{"formula": "CaNi2O5", "sg": "Pmmn", "case": "(100) surface, 8.9 Å film", "xc": "r2SCAN", "surface energy [J/m²]": 0.8}
{"formula": "GaAl2P3 (gallium aluminum phosphide)", "sg": "P31m, No. 157", "xc": "r2SCAN", "formation energy [eV per atom]": -0.7}
{"formula": "Cu5AlP (copper aluminum phosphide)", "sg": "P4/mmm, No. 123", "case": "phosphorus-site tellurium, 1 of 4 replaced", "xc": "HSE12s", "density of states within about 0.4 eV of the Fermi level [states/eV per atom]": 0.218}
{"formula": "InSnI3 (indium tin iodide)", "sg": "R-3, No. 148", "xc": "MACE-MPA-0 (machine-learned potential)", "volume [Å³ per atom]": 48}
{"formula": "Ru2CoNi intermetallic", "sg": "R-3m, No. 166", "xc": "HSE06", "density of states within about 0.2 eV of the Fermi level [states/eV per atom]": 0.522, "spin polarisation near the Fermi level [%]": -6.87, "largest spin moment on one atom [μB]": 2.182}
{"formula": "Ti5Te (titanium telluride)", "sg": "Cmmm, No. 65", "case": "(100)-oriented surface, 6.0 Å thick", "xc": "r2SCAN+SOC", "density of states within about 0.2 eV of the Fermi level [states/eV per atom]": 1.302}
{"formula": "Fe3O4 (triiron tetraoxide)", "sg": "Amm2, No. 38", "case": "iron-site gallium (site 1 of 2), 1 of 18 replaced", "xc": "r2SCAN+rVV10", "density of states within about 0.4 eV of the Fermi level [states/eV per atom]": 0.243, "spin polarisation near the Fermi level [%]": -19.13, "net spin moment of the cell [μB]": 5.003, "largest spin moment on one atom [μB]": 3.895}
{"formula": "Rb2CuBr3 (rubidium copper bromide)", "sg": "Pnma, No. 62", "case": "neutral copper interstitial, 48 atoms per supercell, pure elements as reference", "xc": "PBEsol", "formation energy [eV]": 3.1}
{"formula": "As1 Hf6 Sb2", "case": "thin (10-10)-oriented layer, thickness: approx. 13 Å, indexing: ordered cell", "xc": "HISS", "calculated band gap [eV]": 0.0}
{"formula": "Mg6In2Ga intermetallic", "sg": "P-62m, No. 189", "case": "(10-10)-oriented surface, 13.9 Å thick", "xc": "PBEsol", "work function [eV]": 3.9}
{"formula": "Mg2CdSe3 (magnesium cadmium selenide)", "sg": "Cc, No. 9", "xc": "mBJ", "calculated band gap [eV]": 3.2}
{"formula": "Sr3Bi2 (tristrontium dibismuthide)", "sg": "P-3m1, No. 164", "case": "bismuth-site germanium, 1 of 12 replaced", "xc": "PBEsol", "calculated gap between filled and empty levels [eV]": 0.000}
{"formula": "Ag5Cu intermetallic", "case": "thin (010)-oriented layer, ~8 Å thick ({11-20} of the parent hexagonal lattice)", "xc": "PBEsol", "density of states within about 0.2 eV of the Fermi level [states/eV per atom]": 0.290}
{"formula": "TlGaS2 (thallium thiogallate)", "sg": "I222, No. 23", "xc": "r2SCAN", "remark": "doubtful", "mean electron effective mass [electron masses]": 0.39}
{"formula": "Rb2TiF5 (rubidium titanium fluoride)", "sg": "Immm, No. 71", "case": "(010)-oriented surface, 15.8 Å thick", "xc": "r2SCAN", "mean distance to the nearest neighbour [Å]": 2.146, "distance between the film's outermost nuclei [Å]": 14.81, "shortest distance between two atoms [Å]": 1.884}
{"formula": "CeOsSi3 (cerium osmium silicide)", "sg": "I4mm, No. 107", "case": "(100)-oriented surface, 12.5 Å thick", "xc": "mBEEF", "work function [eV]": 4.4}